First-principles data

RhNi2Hf3 [Cmmm] by r2SCAN meta-GGA → imaginary part of the interband dielectric function at 0.5 eV 80, imaginary part of the interband dielectric function at 0.75 eV 51, imaginary part of the interband dielectric function at 1 eV 41, imaginary part of the interband dielectric function at 1.25 eV 25, imaginary part of the interband dielectric function at 1.5 eV 17, imaginary part of the interband dielectric function at 2 eV 12
RuMn2V3 [P4/mmm] by r2SCAN meta-GGA → imaginary part of the interband dielectric function at 3 eV 24, imaginary part of the interband dielectric function at 5 eV 11
CoFeZr2 [Fm-3m] by r2SCAN meta-GGA → imaginary part of the interband dielectric function at 3 eV 17, imaginary part of the interband dielectric function at 5 eV 12
Pt3CuAg2 [P-3m1] by r2SCAN meta-GGA → imaginary part of the interband dielectric function at 3 eV 10, imaginary part of the interband dielectric function at 5 eV 5.1
CoScC [C2/m] by r2SCAN meta-GGA → imaginary part of the interband dielectric function at 3 eV 11, imaginary part of the interband dielectric function at 5 eV 9.0
CuPd8Si2 [C2/m] by r2SCAN meta-GGA → imaginary part of the interband dielectric function at 0.5 eV 71, imaginary part of the interband dielectric function at 0.75 eV 47, imaginary part of the interband dielectric function at 1 eV 32, imaginary part of the interband dielectric function at 1.25 eV 27, imaginary part of the interband dielectric function at 1.5 eV 24, imaginary part of the interband dielectric function at 2 eV 16
ScCo5 [F-43m] by r2SCAN meta-GGA → imaginary part of the interband dielectric function at 3 eV 15, imaginary part of the interband dielectric function at 5 eV 8.0
IrNb5 [Cmmm] by r2SCAN meta-GGA → imaginary part of the interband dielectric function at 3 eV 19, imaginary part of the interband dielectric function at 5 eV 16